DFT results

## reaction Rh(MeCp)(chd)* → Rh(cyclo[C(CH2)CHCHCHCH])(chd)* + H* on Rh(111), chd: 1,3-cyclohexadiene
optB88-vdW//rev-vdW-DF2 results
remark: the same calculation in rev-vdW-DF2 missed its lab check
activation energy from the adsorbed reactant: 0.45 eV
transition-state energy relative to the gas-phase reactant: -0.92 eV

## amorphous InGaZnO4 of low density (5.24 g/cm³), O atom (neighbours Ga at 1.87 Å (which has 4 O), Ga at 1.90 Å (4 O), In at 2.23 Å (6 O)), defect-free, quenched sample 1, 1 eV broadening, energy scale calibrated to ZnO's measured peak
LAK with a full core hole on r2SCAN geometries results
remark: such values missed their lab check; a learned potential made the glass
photon energy at which the O K-edge absorption cross section first reaches 0.25 Mb: 532.42 eV
centre of gravity of the oxygen K-edge X-ray absorption spectrum over 528–548 eV: 538.13 eV
E_peak (O K-edge XAS, peak 1 of 3): 534.5 eV
O K-edge XAS peak position (peak 2 of 3): 540.9 eV
energy of the 3rd of 3 peaks in the O K-edge XAS spectrum: 545.0 eV

## reaction Ir(EtCp)(cod)* → Ir(cod)* + (EtCp)* on Ir(111) precovered with 3.7 NH per nm², 1.61 nm² cell, cod: 1,5-cyclooctadiene
harmonic transition-state theory on optB88-vdW//rev-vdW-DF2 results
remark: the same calculation in rev-vdW-DF2 missed its lab check on clean surfaces' barriers; the search may have missed a lower arrangement of the layer; the saddle is mainly another motion than the bond's breaking; may be too fast, as any rise to the separated fragments isn't counted
log10 k_fwd (s⁻¹) at 200 °C: -0.6
log10 k_fwd (s⁻¹) at 300 °C: 1.9
log10 k_fwd (s⁻¹) at 400 °C: 3.6

## loss of one O atom from adsorbed CHCHO to the Ru(10-15) surface, leaving C2H2* and O*
r2SCAN+rVV10//rev-vdW-DF2 results
remark: not checked against measurements
ΔE of reaction with adsorbates at infinite separation: -1.17 eV

## clean α-Al2O3(0001) surface, band of the rock of CH3 bonded to Si (the highest in wavenumber of 3 such; 3 modes per cell) at the reacting site after the step SiMe3(NMe2) → SiMe3* + NMe2*, simulation cell of 1.4 nm²
DFT (PBEsol) results
remark: not checked against measurements; the product may have lower forms; rough, from few k-points
I_IR per cell (in-plane, x + y): 460 km/mol

## diamond cubic Si (No. 227), Mn at a substitutional site, charge -1, spin 2, about Cs symmetry, nucleus: Si with 4 Si at 2.33 to 2.36 Å, 3.87 Å from the atom with the most spin, mean of 2 alike
DD-PBE0 on HSE06 geometries results
remark: may be spin-contaminated
atomic spin population (Voronoi partitioning): 0.014 electrons

## amorphous Ga-Zn-O with Ga:Zn = 2:1, Zn atom (neighbours O at 1.93, 1.95 and 2.04 Å; H at 1.92 Å; nearest metal Zn at 2.95 Å; 1.92 Å from the defect) at an O vacancy holding one H (charge 0; as H on metal; the missing O was bonded to 2 Ga and 1 Zn; nearest metals Zn at 1.9 Å, Ga at 2.0 Å, Ga at 2.5 Å, Ga at 2.7 Å and Ga at 3.2 Å)
HSE06 on r2SCAN geometries results
remark: a learned potential made the glass; this form is never the stable one in HSE06
local s spin magnetization inside the PAW sphere: 0.005 electrons
p contribution to the atom's net spin in its projector augmented-wave (PAW) sphere: 0.006 electrons
d-projected spin population within the atomic PAW sphere: 0.005 electrons

## reaction of adsorbed cyclo[C(CHC)CCCHCHCH] with adsorbed O to adsorbed cyclo[C(CC)CCCHCHCH] and OH on Mo(321)
optB88-vdW//rev-vdW-DF2 results
remark: not checked against measurements
ΔE of reaction with adsorbates at infinite separation: 0.58 eV

## SiH3(OH)-adsorbed α-cristobalite SiO2 (101) surface, 4.9 single silanol groups/nm², molecular adsorption, coverage 0.61 nm⁻²
r2SCAN+rVV10 results
shortest H···O hydrogen-bond distance in O-H···O, adsorbate as donor: 1.76 Å
largest change in O-H bond length on adsorption: 0.025 Å
largest change in Si-O bond length on adsorption: 0.021 Å
largest change in Si-H bond length on adsorption: -0.005 Å

## Mg2 Rh1 (No. 139), r2SCAN-optimized geometry
r2SCAN + Boltzmann transport with a constant mean free path results
remark: this method missed its lab check
apparent Hall density at T = 295 K based on the magnitude of the average R_H: 3.86 ×10²² cm⁻³
Hall mobility at 295 K divided by the mean free path in nm: 1.23 cm²/(V s)

## Si4O5N2/Si(001) stack, N atom (bonded to 3 Si at 1.70 to 1.72 Å; 4.7 Å from the defect's centre; 3.7 Å into the amorphous Si4O5N2 from the interface) at interstitial H (charge -1; 4.2 Å into the amorphous Si4O5N2 from the interface) in a stack
HSE06 hybrid DFT results
remark: one small model of the interface
ground-state IAO charge of N: -1.18 e

## OH-terminated amorphous HfO2 (6.7 OH nm⁻²), reaction Hhfac → hfac* + H* (by O-H scission; Hhfac = hexafluoroacetylacetone (enol)), in-plane cell area 1.19 nm², pressure of the gas 10 Pa
transition-state theory on HSE06-D3(BJ)//r2SCAN+rVV10 results
remark: r2SCAN+rVV10 missed its lab check on sticking probabilities; no saddle was found; one patch of a glass that a learned potential made; the product can fall back, so it assumes a further step that takes 1 s
log10 of the site-normalized net reaction rate in s⁻¹ at 150 °C, with competing channels neglected: 4.1
log10 of the site-normalized net reaction rate in s⁻¹ at 250 °C, with competing channels neglected: 1.1
log10 of the site-normalized net reaction rate in s⁻¹ at 350 °C, with competing channels neglected: -1.4
log10 of the site-normalized net reaction rate in s⁻¹ at 450 °C, with competing channels neglected: -3.2

## Cl on O's site in amorphous In-Zn oxide (In:Zn = 1:3), at an O site originally bonded to Zn at 1.92 Å, Zn at 1.96 Å, Zn at 1.99 Å, Zn at 2.02 Å
r2SCAN meta-GGA results
remark: a learned potential made the glass; not checked against measurements; one site in one model; includes a lasting rearrangement of the glass
reaction energy for filling the oxygen vacancy with ½Cl2 (charge state 0 → +1, Fermi level at the CBM, negative if favorable): -2.99 eV
reaction energy for filling the oxygen vacancy with ½Cl2 (charge state +2 → +1, Fermi level at the CBM, negative if favorable): -1.89 eV

## gas-phase dissociative electron attachment e⁻ + HfMeCl2 → HfCl2 + CH3⁻
CCSD(T)//ωB97X-D3(BJ) results
remark: not checked against measurements; spin-contaminated
E_th (thermochemical, 0 K): 2.98 eV

## gaseous C2F5CH2OH, name: 2,2,3,3,3-pentafluoro-1-propanol
binary-encounter-Bethe (BEB) theory on Hartree-Fock orbitals with an ωB97M-V threshold results
remark: not checked against measurements
100 eV total electron ionisation (EI) cross-section: 10.9 Å²
200 eV total electron ionisation (EI) cross-section: 10.1 Å²
500 eV total electron ionisation (EI) cross-section: 6.74 Å²
1000 eV total electron ionisation (EI) cross-section: 4.30 Å²

## (100) surface of copper covered by one quarter of a monolayer of sulfur
DFT (PBEsol) results
remark: the added element's arrangement is assumed
work function: 5.19 eV

## amorphous Si3N4 substrate covered with NH2 at 4.3 per nm² and NH at 4.3 per nm², etch step (*N)2(*NH)Si(NH2) + HF(g) → (*N)2SiF(NH2)···*NH2 (HF adding across the Si-N back bond (to *NH)), at the Si that starts bonded to N at 1.71, N at 1.71, N at 1.81 and N at 1.85 Å, 1.16 nm² cell
rev-vdW-DF2//r2SCAN+rVV10 results
remark: r2SCAN+rVV10 missed its lab check on barriers; a lower path may exist; its edge-sharing tetrahedra may be unusually reactive; one patch of a glass that a learned potential made; one site of one small amorphous model; other bonds change too; the surface is metastable, as it has a lower form
backward activation energy E_a,b: 3.31 eV

## (benzene)(1,3-cyclohexadiene)ruthenium adsorbed on bare RuAl(110), coverage 1.00 per nm², reacted: split into RuC12H13 (on Al and Ru) and H (on Ru), 3 Ru-C and 1 C-H bonds opened
rev-vdW-DF2 results
remark: the same calculation in r2SCAN+rVV10 missed its lab check; other products may be lower
adsorption energy of the reacted state relative to the gas-phase molecule (negative if exothermic): -2.97 eV

## aqueous Si-N bond scission in Si(NH2)(OH)2-N(SiH3)2 (a cluster representing silicon nitride) by HF in the presence of H3O⁺, explicit solvation by 3 extra waters, 1 molar etchant in preassociated form, associative channel
PBE0-D3(BJ)/SMD//B3LYP-D4 results
remark: this method missed its lab check; the change with temperature is unreliable; probably overstates the barrier, as another protonated group would leave first; ωB97M-V's Si-N barriers are far below those from measured etch rates
log10 of the Eyring rate constant per bond (s⁻¹) at 80 °C and 1 M preassociated etchant: 9.3

## aqueous [Al(C6H8N3O2)(H2O)3]²⁺, octahedral, singlet, ligand bound by 1 amine N, 1 carboxyl O and 1 ring N, protonated at ring N; ligand, in any protonation state: L-histidinate
ωB97M-V/SMD//B3LYP-D4 with no outer waters results
E(HOMO): -9.264 eV
lowest unoccupied molecular orbital (LUMO) energy (state may be diffuse): 0.406 eV
continuum-model energy of solvation: -931.9 kJ mol⁻¹
dipole moment about the center of mass: 20.88 D

## oxygen vacancy near the Al2O3/GaN(0001) interface, 3.2 Å deep in a-Al2O3 on N-face GaN (000-1), interface 2, 3 Al neighbours
TASK results
remark: one site in one model; the glass itself may hold the carrier; includes a wider rearrangement of the stack; not converged with the cell's size; a lower structure may be missing; the same calculation in HSE06 missed its lab check
(+2/+1) charge transition level above the VBM of GaN: 2.34 eV

## amorphous TiO2 with 4.1 OH per nm², HfCl4 adsorbed on a full inhibitor layer of butylphosphonic acid (bound by BuPO3H2 + OH* → PC4H10O3* + H2O; 3.4 per nm²), less one molecule per cell,, 1.46 nm² cell, gas at 10 Pa
transition-state theory on HSE06-D3(BJ)//r2SCAN+rVV10 results
remark: not checked against measurements; a better pose may have been missed; one patch of a glass that a learned potential made; the reference layer relaxed to a lower form; with estimated vibrations
log10(equilibrium coverage) of the molecularly adsorbed species at 250 °C, as a fraction of sites and with reactions neglected: -0.1

## single Au atom on free-standing graphene with a V4 pore formed by removing a C atom together with its three nearest neighbours, 6 rim atoms each capped by one H
rev-vdW-DF2 on r2SCAN+rVV10 geometries results
remark: the same calculation in r2SCAN+rVV10 missed its lab check; the highest hop lies on one face, not in the crossing
transition-state energy for penetration relative to the free atom: -0.09 eV
energy relative to an adatom on the pristine sheet at the transition state for passing through: 0.28 eV

## amorphous In-Ga-Zn oxide (In:Ga:Zn = 1:1:4), O atom (neighbours Ga at 1.81 Å (which has 3 O), Zn at 1.99 Å (5 O), In at 2.12 Å (5 O); 2.75 Å from the defect) at an O vacancy holding two H (charge 0; as two H on metals; the missing O was bonded to 1 Ga and 2 Zn; nearest metals Zn at 1.8 Å, Zn at 1.9 Å, Ga at 2.4 Å, Zn at 3.3 Å and Ga at 3.3 Å)
LAK on r2SCAN geometries results
remark: such values missed their lab check; a learned potential made the glass
¹⁷O quadrupolar coupling constant C_Q: -3.01 MHz
quadrupolar asymmetry parameter η_Q: 0.89